Calculated properties

Q: What does DFT (r2SCAN) give for cubic antiperovskite Sr$_{3}$SbN?
A: The ε$_{∞}$ is 8.19.

Q: What does DFT (r2SCAN) give for IrI2Cl in C2/m?
A: The ε$_{∞}$ is 5.82.

Task: estimate the DFT (r2SCAN) result for RbLiHfF$_{6}$ in No. 62.
Answer: ε$_{∞}$ 2.03, lowest optical phonon frequency at Γ 11 1/cm and maximum zone-center phonon frequency with LO-TO splitting 611 1/cm

Task: estimate the DFT (r2SCAN) result for LiSrP in No. 194.
Answer: ε$_{∞}$ 6.97

Task: estimate the DFT (r2SCAN) result for Li$_{2}$WO$_{4}$·H$_{2}$O in No. 4.
Answer: ε$_{∞}$ 2.49, lowest optical phonon frequency at Γ 61 1/cm and maximum zone-center phonon frequency with LO-TO splitting 3734 1/cm

Task: estimate the DFT (r2SCAN) result for BaGa$_{2}$Se$_{4}$ in No. 66.
Answer: ε$_{∞}$ 5.50

Q: What does DFT (r2SCAN) give for SnO$_{2}$ (tin dioxide) in No. 12?
A: The ε$_{∞}$ is 3.90.
In the lab, SnO2 (rutile, P42/mnm) shows an electronic permittivity of 3.92 (low temperature).

Q: What does DFT (r2SCAN) give for LuTeI in No. 63?
A: The ε$_{∞}$ is 5.55.

Task: estimate the DFT (r2SCAN) result for MgSO4 in Cmcm.
Answer: ε$_{∞}$ 2.52

Task: estimate the DFT (r2SCAN) result for LiAl(CN2)2 in C2/m.
Answer: ε$_{∞}$ 3.47

Q: What does DFT (r2SCAN) give for Zn(SeCN)$_{2}$ (zinc selenocyanate) in No. 92?
A: The ε$_{∞}$ is 3.03, the lowest optical phonon frequency at Γ is -9 1/cm and the maximum zone-center phonon frequency with LO-TO splitting is 2211 1/cm.

Task: estimate the DFT (r2SCAN) result for Ca$_{3}$Bi$_{2}$Ti$_{3}$O$_{12}$ in No. 230.
Answer: ε$_{∞}$ 4.53, lowest optical phonon frequency at Γ 35 1/cm and maximum zone-center phonon frequency with LO-TO splitting 797 1/cm

Q: What does DFT (PBEsol) give for Li$_{3}$Al$_{3}$(BO$_{3}$)$_{4}$ in No. 220?
A: The ε$_{∞}$ is 2.31, the lowest optical phonon frequency at Γ is 76 1/cm, the maximum zone-center phonon frequency with LO-TO splitting is 1389 1/cm and the Pekar factor 1/ε$_{∞}$ − 1/ε_0 is 0.223.

Task: estimate the DFT (r2SCAN) result for HgGeTe$_{5}$ in No. 82.
Answer: ε$_{∞}$ 16.80

Task: estimate the DFT (r2SCAN) result for SrBe3O4 in R3.
Answer: ε$_{∞}$ 3.00, wavenumber of the softest optical phonon 159 1/cm, maximum zone-center phonon frequency with LO-TO splitting 1120 1/cm and Pekar factor 1/ε$_{∞}$ − 1/ε_0 0.213

Task: estimate the DFT (r2SCAN) result for Tl2Sr(SeO4)2 in R-3m.
Answer: ε$_{∞}$ 3.51, lowest optical phonon frequency at Γ -59 1/cm and maximum zone-center phonon frequency with LO-TO splitting 918 1/cm